intermetallic La2ZnAl2 in C2/m / DFT (r2SCAN) / 5d-projected electron count per La site in the occupied bands 2.3 / occupied La 5d band centre relative to EF -1.60 eV / 4f-projected electron count per La site in the occupied bands 0.1 / occupied La 4f band centre relative to EF -1.02 eV / 3d-projected electron count per Zn site in the occupied bands 9.9 / occupied Zn 3d band centre relative to EF -7.16 eV
strontium magnesium phosphide Sr2MgP2 in Cmc21 / r2SCAN+rVV10 / band gap pressure coefficient -24.2 meV/GPa / computed derivative of the band gap with respect to ln V 1.17 eV / computed derivative of the smallest direct gap with respect to ln V 0.54 eV / K 48.2 GPa
potassium actinium sulfide KAc5S8 in I-4 / r2SCAN+rVV10 / enthalpy of formation -2.48 eV per atom
Gd8CrTe13Cl in Cmc21 / r2SCAN+rVV10 / occupied Te 5s band centre relative to EF -11.10 eV / 5p-projected electron count per Te site in the occupied bands 4.5 / occupied Te 5p band centre relative to EF -2.68 eV / 3p-projected electron count per Cl site in the occupied bands 5.4 / occupied Cl 3p band centre relative to EF -5.41 eV
lithium strontium niobium oxide Li2Sr2Nb4O13 in I4/mmm / DFT (r2SCAN) / 4d-projected electron count per Nb site in the occupied bands 2.5 / niobium 4d band centre (filled states only, valence band top at zero) -3.88 eV / 2p-projected electron count per O site in the occupied bands 5.0 / oxygen 2p band centre (filled states only, valence band top at zero) -2.34 eV
intermetallic Mg3Pd12Bi in P4/mmm / DFT (r2SCAN) / compression modulus 144 GPa
gadolinium neptunium nitride Gd2NpN4 in Pbam / DFT (r2SCAN) / hole effective mass along a 5.0 m_0 / mh* along b 5.3 m_0
Cs2Au2P2S6 in C2/m / r2SCAN+rVV10 / enthalpy of formation -0.73 eV per atom